Computed values

At the r2SCAN level, MgAl2PbO6 in R3, rhombohedral (remark: doubtful) shows a reciprocal of the direction-averaged inverse hole effective mass of 4.357 m0.
At the HSE06 level, Cd4MnPd5 in P4/mmm, tetragonal (collinear AFM, moments changing sign from one (110) plane to the next) shows a calculated band-gap energy of 0.00 eV.
According to r2SCAN, ε-triiron nitride (↑↓↑↓ spin order) (remark: doubtful) has an energy relative to the FM-initialized state of 165.8 meV per Fe atom.
According to r2SCAN, YIrAgAl5 in C2/m, monoclinic has a volume per atom of 18.2 Å3/atom.
According to WC, Ga4GeSb2Te in Cm, monoclinic (remark: doubtful: it includes the strain energy of another functional's geometry) has an energy relative to the I-42m ordering of 25.52 meV per atom.
According to HSE06, WPd3 in Pm-3n, cubic has a formation energy of -0.01 eV per atom.
According to PBEsol, Y3Fe2B2N3 in I4/mmm (spins alternating (101) planes) has a volume per atom of 11.7 Å3/atom.
According to SevenNet-0 (machine-learned potential), In2AlF6 in C2/m, monoclinic has a G_Hill of 13.21 GPa, an aggregate Young's modulus Y (VRH) of 35.50 GPa, a VRH Poisson's ratio of 0.344, a longitudinal acoustic velocity (polycrystalline average) of 3.554 km s⁻¹, an aggregate shear-wave velocity VS of 1.734 km s⁻¹ and a Debye characteristic temperature from elastic data of 232.3 K.